interstitially incorporated H close to where the SiO2 film meets the 4H-SiC(1-100) substrate, 2.0 Å into the 4H-SiC from interface 1, bonded to 1 C + 1 Si at charge +1, bonded to 1 C at charge -1
functional: TASK
remark: one site in one model; a metastable level in HSE06; the same calculation in HSE06 missed its lab check
ε(+1/0) − E_VBM, 4H-SiC: 1.58 eV
ε(0/-1) − E_VBM, 4H-SiC: 1.01 eV